amorphous InGaZnO4 of low density (4.75 g/cm³), O vacancy (charge +1; the missing O was bonded to 2 In and 1 Ga; nearest metals In at 1.6 Å, Ga at 1.9 Å, Zn at 2.5 Å, In at 2.8 Å and Ga at 3.0 Å)
functional: HSE06 on r²SCAN geometries
remark: not checked against measurements; a learned potential made the glass; this form is never the stable one in HSE06
standard deviation of the whole ESR pattern from In, Ga and H hyperfine splittings: 203.6 mT
standard deviation of the whole ESR pattern from In, Ga and H hyperfine splittings (without the nucleus that adds most): 18.2 mT
participation ratio of the spin (as a share of a cell of about 170 atoms): 0.048

amorphous GaZnO_x (Ga/Zn = 5/1), O vacancy (charge +1; the missing O was bonded to 3 Ga; nearest metals Ga at 1.6 Å, Ga at 2.0 Å, Ga at 2.1 Å, Zn at 3.1 Å and Ga at 3.1 Å)
functional: DFT (r2SCAN)
remark: not checked against measurements; a learned potential made the glass; this form is never the stable one in HSE06
standard deviation of the whole ESR pattern from In, Ga and H hyperfine splittings: 128.3 mT
standard deviation of the whole ESR pattern from In, Ga and H hyperfine splittings (without the nucleus that adds most): 7.7 mT
participation ratio of the spin (as a share of a cell of about 170 atoms): 0.027

amorphous GaZnO_x (Ga/Zn = 1/2), O vacancy (charge +1; the missing O was bonded to 4 Zn; nearest metals Zn at 1.7 Å, Zn at 1.7 Å, Zn at 2.2 Å, Zn at 3.2 Å and Zn at 3.3 Å)
functional: DFT (r2SCAN)
remark: not checked against measurements; a learned potential made the glass; the structure isn't a minimum in HSE06; this form is never the stable one in HSE06
standard deviation of the whole ESR pattern from In, Ga and H hyperfine splittings: 2.1 mT
standard deviation of the whole ESR pattern from In, Ga and H hyperfine splittings (without the nucleus that adds most): 0.9 mT
participation ratio of the spin (as a share of a cell of about 160 atoms): 0.053

non-crystalline In–Ga–Zn oxide with [In]:[Ga]:[Zn] = 5:1:6, O vacancy (charge +1; the missing O was bonded to 4 Zn; nearest metals Zn at 1.8 Å, Zn at 1.8 Å, Zn at 1.9 Å, Zn at 2.1 Å and Ga at 3.4 Å)
functional: DFT (r2SCAN)
remark: not checked against measurements; a learned potential made the glass; it may ionize in a larger cell; this form is never the stable one in HSE06
standard deviation of the whole ESR pattern from In, Ga and H hyperfine splittings: 21.9 mT
standard deviation of the whole ESR pattern from In, Ga and H hyperfine splittings (without the nucleus that adds most): 18.0 mT
participation ratio of the spin (as a share of a cell of about 160 atoms): 0.100

non-crystalline In–Ga–Zn oxide with [In]:[Ga]:[Zn] = 3:1:2, interstitial H (charge 0; as H on metal; nearest metals Zn at 1.8 Å, In at 2.3 Å, In at 2.8 Å, Zn at 3.0 Å and Ga at 3.1 Å)
functional: HSE06 on r²SCAN geometries
remark: not checked against measurements; a learned potential made the glass; the structure isn't a minimum in HSE06; this form is never the stable one in HSE06
standard deviation of the whole ESR pattern from In, Ga and H hyperfine splittings: 25.0 mT
standard deviation of the whole ESR pattern from In, Ga and H hyperfine splittings (without the nucleus that adds most): 16.1 mT
participation ratio of the spin (as a share of a cell of about 170 atoms): 0.025

amorphous GaZnO_x (Ga/Zn = 1/1), O vacancy (charge +1; the missing O was bonded to 2 Ga and 1 Zn; nearest metals Zn at 1.5 Å, Ga at 1.8 Å, Ga at 3.0 Å, Ga at 3.1 Å and Ga at 3.3 Å)
functional: HSE06 on r²SCAN geometries
remark: not checked against measurements; a learned potential made the glass; this form is never the stable one in HSE06
standard deviation of the whole ESR pattern from In, Ga and H hyperfine splittings: 92.9 mT
standard deviation of the whole ESR pattern from In, Ga and H hyperfine splittings (without the nucleus that adds most): 2.4 mT
participation ratio of the spin (as a share of a cell of about 160 atoms): 0.034

amorphous In-Ga oxide (In:Ga = 2:1), O vacancy (charge +1; the missing O was bonded to 4 In; nearest metals In at 2.1 Å, In at 2.1 Å, In at 2.4 Å, In at 2.4 Å and Ga at 3.8 Å)
functional: DFT (r2SCAN)
remark: not checked against measurements; a learned potential made the glass; it may ionize in a larger cell
standard deviation of the whole ESR pattern from In, Ga and H hyperfine splittings: 209.5 mT
standard deviation of the whole ESR pattern from In, Ga and H hyperfine splittings (without the nucleus that adds most): 103.8 mT
participation ratio of the spin (as a share of a cell of about 180 atoms): 0.071

non-crystalline In–Ga–Zn oxide with [In]:[Ga]:[Zn] = 1:3:6, O vacancy (charge +1; the missing O was bonded to 1 Ga and 3 Zn; nearest metals Zn at 2.1 Å, Zn at 2.2 Å, Zn at 2.5 Å, Ga at 2.5 Å and Ga at 3.1 Å)
functional: HSE06 on r²SCAN geometries
remark: not checked against measurements; a learned potential made the glass; this form is never the stable one in HSE06
standard deviation of the whole ESR pattern from In, Ga and H hyperfine splittings: 50.2 mT
standard deviation of the whole ESR pattern from In, Ga and H hyperfine splittings (without the nucleus that adds most): 28.3 mT
participation ratio of the spin (as a share of a cell of about 150 atoms): 0.048

amorphous InGaO_x (In/Ga = 1/1), O vacancy (charge +1; the missing O was bonded to 1 In and 2 Ga; nearest metals Ga at 1.7 Å, Ga at 1.7 Å, In at 2.6 Å, In at 3.6 Å and In at 3.9 Å)
functional: HSE06 on r²SCAN geometries
remark: not checked against measurements; a learned potential made the glass; this form is never the stable one in HSE06
standard deviation of the whole ESR pattern from In, Ga and H hyperfine splittings: 63.0 mT
standard deviation of the whole ESR pattern from In, Ga and H hyperfine splittings (without the nucleus that adds most): 28.9 mT
participation ratio of the spin (as a share of a cell of about 180 atoms): 0.039

amorphous In-Ga-Zn oxide (In:Ga:Zn = 3:1:1), O vacancy (charge +1; the missing O was bonded to 3 In; nearest metals In at 2.1 Å, In at 2.1 Å, In at 2.1 Å, Ga at 3.5 Å and In at 3.8 Å)
functional: HSE06 on r²SCAN geometries
remark: not checked against measurements; a learned potential made the glass; this form is never the stable one in HSE06
standard deviation of the whole ESR pattern from In, Ga and H hyperfine splittings: 163.0 mT
standard deviation of the whole ESR pattern from In, Ga and H hyperfine splittings (without the nucleus that adds most): 98.9 mT
participation ratio of the spin (as a share of a cell of about 170 atoms): 0.069

non-crystalline In–Ga–Zn oxide with [In]:[Ga]:[Zn] = 1:3:2, O vacancy (charge +1; the missing O was bonded to 2 In, 1 Ga and 1 Zn; nearest metals In at 1.7 Å, Ga at 1.8 Å, Zn at 2.6 Å, In at 2.6 Å and Ga at 3.7 Å)
functional: LAK on r²SCAN geometries
remark: not checked against measurements; a learned potential made the glass; this form is never the stable one in HSE06
standard deviation of the whole ESR pattern from In, Ga and H hyperfine splittings: 305.3 mT
standard deviation of the whole ESR pattern from In, Ga and H hyperfine splittings (without the nucleus that adds most): 8.5 mT
participation ratio of the spin (as a share of a cell of about 170 atoms): 0.048

non-crystalline In–Ga–Zn oxide with [In]:[Ga]:[Zn] = 2:1:3, O vacancy (charge +1)
functional: HSE06 on r²SCAN geometries
remark: not checked against measurements; a learned potential made the glass; such forms are almost never the stable ones; most sites may ionize in a larger cell; some sites aren't minima in HSE06
standard deviation of the whole ESR pattern from In, Ga and H hyperfine splittings (mean over 17 sites): 257.3 mT
standard deviation of the whole ESR pattern from In, Ga and H hyperfine splittings (lowest of 17 sites): 39.1 mT
standard deviation of the whole ESR pattern from In, Ga and H hyperfine splittings (highest of 17 sites): 525.2 mT
scatter (1σ) of the standard deviation of the whole ESR pattern from In, Ga and H hyperfine splittings (over 17 sites): 160.8 mT

amorphous GaZnO_x (Ga/Zn = 2/1), O vacancy (charge +1; the missing O was bonded to 2 Ga and 1 Zn; nearest metals Ga at 1.7 Å, Ga at 1.8 Å, Zn at 2.2 Å, Zn at 3.0 Å and Ga at 3.0 Å)
functional: DFT (r2SCAN)
remark: not checked against measurements; a learned potential made the glass; this form is never the stable one in HSE06
standard deviation of the whole ESR pattern from In, Ga and H hyperfine splittings: 61.7 mT
standard deviation of the whole ESR pattern from In, Ga and H hyperfine splittings (without the nucleus that adds most): 17.3 mT
participation ratio of the spin (as a share of a cell of about 170 atoms): 0.048

a-Ga2O3, O vacancy holding one H (charge 0; as H on metal; the missing O was bonded to 3 Ga; nearest metals Ga at 1.7 Å, Ga at 1.8 Å, Ga at 2.1 Å, Ga at 3.4 Å and Ga at 3.4 Å)
functional: DFT (r2SCAN)
remark: not checked against measurements; a learned potential made the glass; this form is never the stable one in HSE06
standard deviation of the whole ESR pattern from In, Ga and H hyperfine splittings: 103.7 mT
standard deviation of the whole ESR pattern from In, Ga and H hyperfine splittings (without the nucleus that adds most): 28.2 mT
participation ratio of the spin (as a share of a cell of about 180 atoms): 0.037

amorphous GaZnO_x (Ga/Zn = 1/5), O vacancy holding one H (charge 0; as H on metal; the missing O was bonded to 1 Ga and 2 Zn; nearest metals Ga at 1.6 Å, Zn at 2.1 Å, Zn at 2.9 Å, Zn at 3.1 Å and Zn at 3.5 Å)
functional: HSE06 on r²SCAN geometries
remark: not checked against measurements; a learned potential made the glass; this form is never the stable one in HSE06
standard deviation of the whole ESR pattern from In, Ga and H hyperfine splittings: 0.8 mT
standard deviation of the whole ESR pattern from In, Ga and H hyperfine splittings (without the nucleus that adds most): 0.6 mT
participation ratio of the spin (as a share of a cell of about 150 atoms): 0.044

amorphous InGaO_x (In/Ga = 1/2), O vacancy holding one H (charge 0; as H on metal; the missing O was bonded to 3 In and 1 Ga; nearest metals Ga at 1.8 Å, In at 2.2 Å, In at 2.4 Å, In at 2.8 Å and Ga at 3.0 Å)
functional: LAK on r²SCAN geometries
remark: not checked against measurements; a learned potential made the glass; this form is never the stable one in HSE06
standard deviation of the whole ESR pattern from In, Ga and H hyperfine splittings: 251.1 mT
standard deviation of the whole ESR pattern from In, Ga and H hyperfine splittings (without the nucleus that adds most): 40.7 mT
participation ratio of the spin (as a share of a cell of about 180 atoms): 0.045

amorphous InZnO_x (In/Zn = 1/3), O vacancy holding two H (charge +1; as two H on metals; the missing O was bonded to 4 Zn; nearest metals Zn at 1.7 Å, Zn at 2.0 Å, Zn at 2.5 Å, Zn at 3.2 Å and Zn at 3.5 Å)
functional: DFT (r2SCAN)
remark: not checked against measurements; a learned potential made the glass; the structure isn't a minimum in HSE06; this form is never the stable one in HSE06
standard deviation of the whole ESR pattern from In, Ga and H hyperfine splittings: 7.9 mT
standard deviation of the whole ESR pattern from In, Ga and H hyperfine splittings (without the nucleus that adds most): 4.3 mT
participation ratio of the spin (as a share of a cell of about 150 atoms): 0.077

non-crystalline In–Ga–Zn oxide with [In]:[Ga]:[Zn] = 2:1:1, O vacancy (charge +1; the missing O was bonded to 2 In and 1 Ga; nearest metals Ga at 1.8 Å, In at 2.1 Å, In at 2.4 Å, In at 2.8 Å and Ga at 3.4 Å)
functional: LAK on r²SCAN geometries
remark: not checked against measurements; a learned potential made the glass; this form is never the stable one in HSE06
standard deviation of the whole ESR pattern from In, Ga and H hyperfine splittings: 198.5 mT
standard deviation of the whole ESR pattern from In, Ga and H hyperfine splittings (without the nucleus that adds most): 17.1 mT
participation ratio of the spin (as a share of a cell of about 170 atoms): 0.056

non-crystalline In–Ga–Zn oxide with [In]:[Ga]:[Zn] = 1:1:4, interstitial H (charge 0; as H on metal; nearest metals Zn at 1.8 Å, Zn at 1.8 Å, Ga at 3.1 Å, In at 3.1 Å and Zn at 3.2 Å)
functional: LAK on r²SCAN geometries
remark: not checked against measurements; a learned potential made the glass; the structure isn't a minimum in HSE06; this form is never the stable one in HSE06
standard deviation of the whole ESR pattern from In, Ga and H hyperfine splittings: 13.8 mT
standard deviation of the whole ESR pattern from In, Ga and H hyperfine splittings (without the nucleus that adds most): 6.7 mT
participation ratio of the spin (as a share of a cell of about 160 atoms): 0.046

non-crystalline In–Ga–Zn oxide with [In]:[Ga]:[Zn] = 1:1:2, interstitial H (charge 0; as H on metal; nearest metals Zn at 1.7 Å, Zn at 2.0 Å, Ga at 2.6 Å, Ga at 3.3 Å and In at 3.3 Å)
functional: DFT (r2SCAN)
remark: not checked against measurements; a learned potential made the glass; the structure isn't a minimum in HSE06; this form is never the stable one in HSE06
standard deviation of the whole ESR pattern from In, Ga and H hyperfine splittings: 16.5 mT
standard deviation of the whole ESR pattern from In, Ga and H hyperfine splittings (without the nucleus that adds most): 9.5 mT
participation ratio of the spin (as a share of a cell of about 160 atoms): 0.032

amorphous In-Ga oxide (In:Ga = 1:5), O vacancy (charge +1; the missing O was bonded to 3 Ga; nearest metals Ga at 1.6 Å, Ga at 1.8 Å, Ga at 2.1 Å, Ga at 3.2 Å and Ga at 3.9 Å)
functional: LAK on r²SCAN geometries
remark: not checked against measurements; a learned potential made the glass; this form is never the stable one in HSE06
standard deviation of the whole ESR pattern from In, Ga and H hyperfine splittings: 68.3 mT
standard deviation of the whole ESR pattern from In, Ga and H hyperfine splittings (without the nucleus that adds most): 24.7 mT
participation ratio of the spin (as a share of a cell of about 180 atoms): 0.041

amorphous In-Ga-Zn oxide (In:Ga:Zn = 3:2:1), interstitial H (charge 0; as H on metal; nearest metals Zn at 1.7 Å, Ga at 2.5 Å, In at 2.8 Å, Ga at 2.9 Å and In at 2.9 Å)
functional: LAK on r²SCAN geometries
remark: not checked against measurements; a learned potential made the glass; this form is never the stable one in HSE06
standard deviation of the whole ESR pattern from In, Ga and H hyperfine splittings: 17.8 mT
standard deviation of the whole ESR pattern from In, Ga and H hyperfine splittings (without the nucleus that adds most): 10.3 mT
participation ratio of the spin (as a share of a cell of about 170 atoms): 0.031